{"formula": "orthorhombic MnS", "sg": "Cmc21, no. 36", "xc": "LDA", "net magnetic moment μ [μB/atom]": 0.00}